Calculated properties

LAK on r²SCAN geometries gives a Zn atom (bonded to 4 O; 3.74 Å from the defect) at an O vacancy (charge 0; the missing O was bonded to 2 In and 1 Ga; nearest metals In at 1.0 Å, In at 2.2 Å, Ga at 2.9 Å, Ga at 3.4 Å and Zn at 3.7 Å) in amorphous phase of InGaZnO4 (270 K/ps quench) (remark: such values missed their lab check; a learned potential made the glass; the structure isn't a minimum in HSE06) a quadrupole coupling C_Q of ⁶⁷Zn of 16.0 MHz. r²SCAN+rVV10 predicts that the reaction Ge (adatom) + Al (top layer) → Ge (top layer) + Al (adatom) (an adatom's exchange into the top layer) on bare AlN(10-10) surface (1.23 nm² cell) (remark: not checked against measurements) has a reaction energy of 1.31 eV. collision-limit rate theory on r²SCAN-D4//ωB97X-D3(BJ) gives the gas-phase ligand exchange ScCp2Cl + BH3 → ScHCp2 + BH2Cl (remark: not checked against measurements; no saddle was found, and the real rate may be far lower) a log10 of an upper bound on the rate constant in cm³ molecule⁻¹ s⁻¹ (100 °C, high-pressure limit) of -25.4, a log10 of an upper bound on the rate constant in cm³ molecule⁻¹ s⁻¹ (200 °C, high-pressure limit) of -21.8, a log10 of an upper bound on the rate constant in cm³ molecule⁻¹ s⁻¹ (300 °C, high-pressure limit) of -19.5 and a log10 of an upper bound on the rate constant in cm³ molecule⁻¹ s⁻¹ (400 °C, high-pressure limit) of -17.8. r²SCAN ΔSCF on r²SCAN+rVV10 geometries predicts that a C atom (in C5H7O2; bonded to 3 H and C; one of 2 alike) of reacted acetylacetone (enol) (split into C5H7O2 (on N and Si) and H (on N)) on clean β-Si3N4(0001) slab (coverage 0.67 per nm²) (remark: not checked against measurements; the surface is metastable, as it has a lower form; other products may be lower) has a core-level C 1s binding-energy shift (relative to C bonded to 3 H and C in gaseous Hacac, 1.49 Å from its heavy neighbour) of -1.13 eV, an initial-state part of the C 1s shift (relative to C bonded to 3 H and C in gaseous Hacac, 1.49 Å from its heavy neighbour) of 0.10 eV and a final-state (screening) part of the C 1s shift (relative to C bonded to 3 H and C in gaseous Hacac, 1.49 Å from its heavy neighbour) of -1.23 eV. DFT (r2SCAN) predicts that an O atom (neighbours Ga at 1.82 Å (which has 4 O), Zn at 1.89 Å (4 O), Zn at 1.92 Å (4 O); 3.0 Å from the defect) at an O vacancy (charge +1; the missing O was bonded to 1 Ga and 2 Zn; nearest metals Zn at 1.8 Å, Ga at 1.8 Å, Ga at 2.8 Å, Zn at 2.9 Å and Zn at 3.4 Å) in In-Ga-Zn oxide (amorphous, 1:3:6 metal atomic ratio) (remark: not checked against measurements; a learned potential made the glass; it may ionize in a larger cell; this form is never the stable one in HSE06) has an isotropic ¹⁷O hyperfine coupling of -26.0 MHz, a principal ¹⁷O hyperfine value (smallest in size) of -18.4 MHz, a principal ¹⁷O hyperfine value (middle in size) of -18.5 MHz and a principal ¹⁷O hyperfine value (largest in size) of -41.1 MHz. collision-limit rate theory on CCSD(T)//ωB97X-D3(BJ) predicts that the gas-phase reaction IrCl(CO)3 + N2H4 → Ir(NH2NH)(CO)3 + HCl (remark: the same calculation in ωB97M-V missed its lab check on rates; no saddle was found, and the real rate may be far lower) has a log10 of an upper bound on the rate constant in cm³ molecule⁻¹ s⁻¹ (100 °C, high-pressure limit) of -20.8, a log10 of an upper bound on the rate constant in cm³ molecule⁻¹ s⁻¹ (200 °C, high-pressure limit) of -18.4, a log10 of an upper bound on the rate constant in cm³ molecule⁻¹ s⁻¹ (300 °C, high-pressure limit) of -16.9 and a log10 of an upper bound on the rate constant in cm³ molecule⁻¹ s⁻¹ (400 °C, high-pressure limit) of -15.8. r²SCAN+rVV10 predicts that an O atom (in ClMoO2; bonded to Mo, and to Hf of the surface) of the adsorbed product of the step N-H* + MoO2Cl2 → N-MoO2Cl* + HCl on aminated monoclinic HfO2(001) slab with 3.8 NH2 and 3.8 OH per nm², both in bridge sites (coverage 0.95 per nm²) (remark: the surface is metastable, as it has a lower form; the product may have lower forms) has a bond length O-Mo of 1.79 Å, a bond length O-Hf (to the surface) of 2.21 Å and a height above the adsorbate-free surface's top heavy atom of 0.7 Å. r²SCAN with HSE06 band edges gives interstitial Au in cubic Y2O3 [Ia-3] (remark: a lower state may be missing; the carriers may be the host's own; a charge may not be stable; a further charge may be stable) a highest stable charge of 4 e.